First-principles data

crystal, symmetry, method, remark, E_f [eV per atom]
Al3PTe2, No. 139, r2SCAN, doubtful: this method may have relaxed the cell to another structure than the given one, -0.3